First-principles data

compound & symmetry & case & method & remark & maximum zone-center phonon frequency (no LO-TO splitting) [cm^-1] \\
\hline
AgAuN4Te2 & P-1 & +1.5% strain along [010], no Poisson relaxation & r2SCAN+D3(BJ) & without LO-TO splitting & 2401 \\
Nb3VC2N2 & R-3m & - & PET-OMat-S (machine-learned potential) & without LO-TO splitting & 617 \\
Pt2ScSn & P63/mmc & - & PET-OMat-S (machine-learned potential) & without LO-TO splitting & 207 \\
MgBr2 & P63mc & - & rev-vdW-DF2 & without LO-TO splitting & 332 \\
Al2In3SbSe6 & C2/m & - & PBEsol & without LO-TO splitting & 289 \\
Al2BiInP2 & I-4m2 & - & PBEsol & without LO-TO splitting & 384 \\
ordered CdS0.25Se0.25Te0.5 & R3m & (0001)-plane biaxial strain: +0.5% & PET-MAD-S 1.6 (machine-learned potential) & without LO-TO splitting & 264 \\
I6Mg2Pb & C2/m & - & optPBE-vdW & without LO-TO splitting & 223 \\
AuPtRuV & Pmmm & (100)-plane biaxial strain: +3% & PBEsol & without LO-TO splitting & 214 \\
Ti2Rh & I4/mmm & -0.5% biaxial strain in the (100) plane & HSE06 & without LO-TO splitting & 376 \\
L12 CrNi3 & Pm-3m & +2% uniaxial strain along [001], other dimensions held & MEAM (force field) & without LO-TO splitting & 266 \\
AuGaMg4 & I422 & - & r2SCAN & without LO-TO splitting & 264 \\
Mg2ScSn & P4/mmm & at 2 GPa & PBEsol & without LO-TO splitting & 284 \\
Al3Ru4W & I4/mmm & - & r2SCAN & without LO-TO splitting & 377 \\
Sn4SSeTe2 & R-3m & at 6 GPa & PET-OMat-S (machine-learned potential) & without LO-TO splitting & 201 \\
BiIn2P & I-42d & - & r2SCAN & without LO-TO splitting & 300 \\